HgThV2O8 (space group I-4m2) by r²SCAN shifted to the HSE06 gap -> E_onset (direct absorption, α = 1/μm) 4.21 eV, calculated E_onset − Eg 0.09 eV, E_onset (direct absorption, α = 10/μm) 4.72 eV, direct absorption coefficient at 589 nm 0.00 per μm, ideal solar cell efficiency η (thickness L = 0.5 μm, direct absorption) 0.0 %
Bi2MgTiO6 (space group P2_1/c) by r²SCAN shifted to the HSE06 gap -> E_onset (direct absorption, α = 1/μm) 3.75 eV, calculated E_onset − Eg 0.36 eV, E_onset (direct absorption, α = 10/μm) 3.93 eV, direct absorption coefficient at 589 nm 0.00 per μm, ideal solar cell efficiency η (thickness L = 0.5 μm, direct absorption) 0.6 %
C26H26S2 (space group P-1) by r²SCAN+rVV10 shifted to the HSE06 gap -> E_onset (direct absorption, α = 1/μm) 3.13 eV, calculated E_onset − Eg 0.01 eV, E_onset (direct absorption, α = 10/μm) 3.15 eV, direct absorption coefficient at 589 nm 0.00 per μm, ideal solar cell efficiency η (thickness L = 0.5 μm, direct absorption) 3.2 %
TlMnBr2F (space group P4/mmm) by r²SCAN+U+rVV10 shifted to the HSE06 gap -> E_onset (direct absorption, α = 1/μm) 3.45 eV, calculated E_onset − Eg 0.65 eV, E_onset (direct absorption, α = 10/μm) 4.43 eV, direct absorption coefficient at 589 nm 0.00 per μm, ideal solar cell efficiency η (thickness L = 0.5 μm, direct absorption) 1.4 %
CaYPuO6 (space group P-31c) by r²SCAN shifted to the HSE06 gap -> E_onset (direct absorption, α = 1/μm) 3.27 eV, calculated E_onset − Eg 0.09 eV, E_onset (direct absorption, α = 10/μm) 3.57 eV, direct absorption coefficient at 589 nm 0.00 per μm, ideal solar cell efficiency η (thickness L = 0.5 μm, direct absorption) 2.3 %
Cs2TlHCl6 (space group I4mm) by r²SCAN+rVV10 shifted to the HSE06 gap -> E_onset (direct absorption, α = 1/μm) 3.43 eV, calculated E_onset − Eg 0.21 eV, E_onset (direct absorption, α = 10/μm) 3.88 eV, direct absorption coefficient at 589 nm 0.00 per μm, ideal solar cell efficiency η (thickness L = 0.5 μm, direct absorption) 1.5 %
ScOBr (space group Pmmn) by r²SCAN+rVV10 shifted to the HSE06 gap -> E_onset (direct absorption, α = 1/μm) 5.11 eV, calculated E_onset − Eg 0.30 eV, E_onset (direct absorption, α = 10/μm) 5.30 eV, direct absorption coefficient at 589 nm 0.00 per μm, ideal solar cell efficiency η (thickness L = 0.5 μm, direct absorption) 0.0 %
PbAlBrCl4 (space group C2/m) by r²SCAN shifted to the HSE06 gap + SOC -> E_onset (direct absorption, α = 1/μm) 4.16 eV, calculated E_onset − Eg 0.09 eV, E_onset (direct absorption, α = 10/μm) 4.32 eV, direct absorption coefficient at 589 nm 0.00 per μm, ideal solar cell efficiency η (thickness L = 0.5 μm, direct absorption) 0.0 %
BaPb2Br6 (space group P-31m) by r²SCAN shifted to the HSE06 gap + SOC -> E_onset (direct absorption, α = 1/μm) 3.55 eV, calculated E_onset − Eg 0.21 eV, E_onset (direct absorption, α = 10/μm) 3.82 eV, direct absorption coefficient at 589 nm 0.00 per μm, ideal solar cell efficiency η (thickness L = 0.5 μm, direct absorption) 1.1 %
Cs2GaAlSe4 (space group C2) by r²SCAN+rVV10 shifted to the HSE06 gap -> E_onset (direct absorption, α = 1/μm) 3.98 eV, calculated E_onset − Eg 0.34 eV, E_onset (direct absorption, α = 10/μm) 4.25 eV, direct absorption coefficient at 589 nm 0.00 per μm, ideal solar cell efficiency η (thickness L = 0.5 μm, direct absorption) 0.1 %
SnVO4 (space group Cmmm) by r²SCAN+U shifted to the HSE06 gap -> E_onset (direct absorption, α = 1/μm) 2.84 eV, calculated E_onset − Eg 0.10 eV, E_onset (direct absorption, α = 10/μm) 4.26 eV, direct absorption coefficient at 589 nm 0.00 per μm, ideal solar cell efficiency η (thickness L = 0.5 μm, direct absorption) 6.0 %
NbTeO5 (space group P1) by r²SCAN shifted to the HSE06 gap -> E_onset (direct absorption, α = 1/μm) 3.35 eV, calculated E_onset − Eg 0.00 eV, E_onset (direct absorption, α = 10/μm) 3.70 eV, direct absorption coefficient at 589 nm 0.00 per μm, ideal solar cell efficiency η (thickness L = 0.5 μm, direct absorption) 1.9 %
PtF4 (space group P2_12_12_1) by r²SCAN shifted to the HSE06 gap -> E_onset (direct absorption, α = 1/μm) 3.19 eV, calculated E_onset − Eg 0.03 eV, E_onset (direct absorption, α = 10/μm) 3.80 eV, direct absorption coefficient at 589 nm 0.00 per μm, ideal solar cell efficiency η (thickness L = 0.5 μm, direct absorption) 2.8 %
KTlSb2O4 (space group C2) by r²SCAN shifted to the HSE06 gap -> E_onset (direct absorption, α = 1/μm) 3.25 eV, calculated E_onset − Eg 0.54 eV, E_onset (direct absorption, α = 10/μm) 3.88 eV, direct absorption coefficient at 589 nm 0.00 per μm, ideal solar cell efficiency η (thickness L = 0.5 μm, direct absorption) 2.2 %
K7BaY2B15O30 (space group R32) by r²SCAN shifted to the HSE06 gap -> E_onset (direct absorption, α = 1/μm) 6.87 eV, calculated E_onset − Eg 0.69 eV, E_onset (direct absorption, α = 10/μm) 7.82 eV, direct absorption coefficient at 589 nm 0.00 per μm, ideal solar cell efficiency η (thickness L = 0.5 μm, direct absorption) 0.0 %
FeAsO4 (space group I-4) by r²SCAN+U shifted to the HSE06 gap -> E_onset (direct absorption, α = 1/μm) 4.62 eV, calculated E_onset − Eg 0.12 eV, E_onset (direct absorption, α = 10/μm) 4.76 eV, direct absorption coefficient at 589 nm 0.00 per μm, ideal solar cell efficiency η (thickness L = 0.5 μm, direct absorption) 0.0 %
K3Ce2ScSe6 (space group C2/m) by r²SCAN+rVV10 shifted to the HSE06 gap -> E_onset (direct absorption, α = 1/μm) 3.14 eV, calculated E_onset − Eg 0.36 eV, E_onset (direct absorption, α = 10/μm) 5.04 eV, direct absorption coefficient at 589 nm 0.00 per μm, ideal solar cell efficiency η (thickness L = 0.5 μm, direct absorption) 2.3 %
K2ThO3 (space group C2/m) by r²SCAN shifted to the HSE06 gap -> E_onset (direct absorption, α = 1/μm) 5.60 eV, calculated E_onset − Eg 0.34 eV, E_onset (direct absorption, α = 10/μm) 6.17 eV, direct absorption coefficient at 589 nm 0.00 per μm, ideal solar cell efficiency η (thickness L = 0.5 μm, direct absorption) 0.0 %
C14H9Cl2NO (space group P2_1) by r²SCAN+rVV10 shifted to the HSE06 gap -> E_onset (direct absorption, α = 1/μm) 4.59 eV, calculated E_onset − Eg 0.02 eV, E_onset (direct absorption, α = 10/μm) 4.68 eV, direct absorption coefficient at 589 nm 0.00 per μm, ideal solar cell efficiency η (thickness L = 0.5 μm, direct absorption) 0.0 %
TaVO4 (space group I4_1md) by r²SCAN+U shifted to the HSE06 gap -> E_onset (direct absorption, α = 1/μm) 2.85 eV, calculated E_onset − Eg 0.04 eV, E_onset (direct absorption, α = 10/μm) 2.93 eV, direct absorption coefficient at 589 nm 0.00 per μm, ideal solar cell efficiency η (thickness L = 0.5 μm, direct absorption) 5.9 %
CsK3Tl2Br6 (space group C2/m) by r²SCAN+rVV10 shifted to the HSE06 gap -> E_onset (direct absorption, α = 1/μm) 4.60 eV, calculated E_onset − Eg 0.06 eV, E_onset (direct absorption, α = 10/μm) 5.02 eV, direct absorption coefficient at 589 nm 0.00 per μm, ideal solar cell efficiency η (thickness L = 0.5 μm, direct absorption) 0.0 %
BaMn2FeH8 (space group P-3) by r²SCAN shifted to the HSE06 gap -> E_onset (direct absorption, α = 1/μm) 3.19 eV, calculated E_onset − Eg 0.26 eV, E_onset (direct absorption, α = 10/μm) 3.46 eV, direct absorption coefficient at 589 nm 0.00 per μm, ideal solar cell efficiency η (thickness L = 0.5 μm, direct absorption) 2.5 %
Al2O3 (space group Pna21) by r²SCAN shifted to the HSE06 gap -> E_onset (direct absorption, α = 1/μm) 7.08 eV, calculated E_onset − Eg 0.08 eV, E_onset (direct absorption, α = 10/μm) 8.24 eV, direct absorption coefficient at 589 nm 0.00 per μm, ideal solar cell efficiency η (thickness L = 0.5 μm, direct absorption) 0.0 %
KBaUO4 (space group I4mm) by r²SCAN+U shifted to the HSE06 gap -> E_onset (direct absorption, α = 1/μm) 5.23 eV, calculated E_onset − Eg 1.56 eV, E_onset (direct absorption, α = 10/μm) 5.61 eV, direct absorption coefficient at 589 nm 0.00 per μm, ideal solar cell efficiency η (thickness L = 0.5 μm, direct absorption) 0.1 %